Computed values

crystal & system & functional & remark & result \\
\hline
fluorite calcium fluoride & nitrogen substitutional on fluorine & r²SCAN & - & shortest N–F separation, defect charge +3 1.39 angstrom; off-center displacement of N (charge state +3) 0.17 angstrom; shortest N–F separation, defect charge +2 1.50 angstrom; off-center displacement of N (charge state +2) 0.38 angstrom; shortest N–F separation, defect charge +1 1.49 angstrom; off-center displacement of N (charge state +1) 1.03 angstrom \\
α-cristobalite SiO$_{2}$(101) surface with 4.9 single silanol groups per nm² & band of the antisymmetric C-H stretch of CH3 bonded to O (2 modes per cell) at the reacting site after the step O-H* + Hf(MeCp)2Me(OMe) → O-Hf(MeCp)2(OMe)* + CH4, slab model with a cell area of 1.6 nm² & r2SCAN+rVV10 & not checked against measurements; the product may have lower forms & IR intensity per cell with the field normal to the surface 7.3 km/mol \\